First-principles data

crystal	space group	case	method	remark	result
rhombohedral Hf₂CN	No. 166	-	DFT (r2SCAN)	-	shear modulus 199 GPa; Young's modulus E 477 GPa
trigonal Rb₂AgRhBr₆	No. 164	-	hybrid DFT (HSE06)	-	computed energy band gap 2.2 eV
monoclinic FeAsO4	P21/c	-	r2SCAN+U, with HSE06's ε∞	-	static dielectric constant ε0 10
AgCuHgSiSe4	I-4	-	DFT (r2SCAN)	-	magnetic moment per atom 0.0 μ_B/atom
monoclinic Ca₂MnTiO₆	No. 14	-	r2SCAN+U	-	V/N 11 Å3/atom
tetragonal CuBe₂GaSe₄	No. 121	-	strained cells' levels (r2SCAN, without spin-orbit coupling)	-	deformation potential E_def of the valence band 1.3 eV
monoclinic Ga₄TiO₈	No. 12	-	r2SCANh	-	computed energy band gap 4.0 eV
monoclinic Ta₃Nb₇	No. 12	-	DFT (r2SCAN)	-	square root of the Fermi-surface average of v_F² 5.12 10⁵ m/s; ωp,a 7.20 eV; ħω_p,b 7.19 eV; plasma frequency for light polarized along c 7.10 eV
triclinic Ge₄Se₃S	No. 2	-	r2SCAN+rVV10	-	bulk elastic modulus 29 GPa
orthorhombic CaAl₂Se₄	No. 66	-	r2SCAN+rVV10	-	magnetic moment per atom 0.0 μ_B/atom
Ti11O18	P1	wavelength: 633, thickness: 10	DFT (r2SCAN)	-	lowest plasma energy ħω_p over all polarisations 0.94 eV; plasma frequency anisotropy ωp,mid/ωp,max along the principal axes 0.83; width of the transparency window above the lowest plasmon 1.57 eV; reflectance at 633 nm 51 %; plasmonic quality factor −ε1/ε2 at 633 nm 0.67; CIE 1976 lightness (L*) 69
rhombohedral Lu₃Pd₄	No. 148	wavelength: 633, thickness: 10	r2SCAN, from the optical spectrum	-	Drude plasma frequency 3.37 eV
rhombohedral ZnGaAsS	No. 160	-	Meep, on r2SCAN with the gap of HSE06	-	wire-grid extinction ratio (ER) at λ = 365 nm 8.1 dB; WGP transmittance at 365 nm 84 %
cubic Si(CN₂)₂ (silicon dicarbodiimide)	No. 224	-	DFT (r2SCAN)	-	theoretical density 1.23 g/cc; energy above the lowest-energy combination of other phases 222 meV per atom; cohesive energy per atom 5.79 eV atom⁻¹
LaCoSb2	P4/nmm	-	r2SCAN, with independent particles	-	film k at 193 nm 2.08; optical constant n of the film at a wavelength of 193 nm 1.62; thickness giving an optical density (OD) of 3 at a wavelength of 193 nm 52 nm
tetragonal Pd₅AlP	No. 123	-	DFT (r2SCAN)	-	bulk elastic modulus 185 GPa
monoclinic Ho₅SiS₅	No. 8	(131)-oriented surface	DFT (r2SCAN)	-	surface formation energy 0.7 J/m^2
orthorhombic Sr₃Bi₂O	No. 63	(130)-oriented surface	r2SCAN+rVV10	-	work function φ 3.8 eV
orthorhombic HoMnAl	No. 74	-	DFT (r2SCAN)	4f moments left out	largest site-resolved magnetic moment 3.76 Bohr magnetons; μ0M 0.00 T; unsigned degree of spin polarisation at EF 0.00 %; energy change from FM to the most stable non-FM ordering -60 meV per magnetic atom
cubic TaNb	No. 221	(210)-oriented surface	DFT (r2SCAN)	-	surface formation energy 2.5 J/m^2
monoclinic Cu₂Te₃	No. 12	-	r2SCAN, from the Fermi surface	-	average Drude plasma frequency 4.03 eV
1T-rhodium ditelluride	-	-	vdW-DF-cx	-	ΔHf -0.4 eV atom⁻¹
monoclinic Ag₄TeSe₅	No. 6	(101)-oriented surface	r2SCAN+rVV10	-	surface formation energy 0.4 J/m^2
tetragonal CsRh₂As₂	No. 139	-	rev-vdW-DF2	-	V/N 24 Å3/atom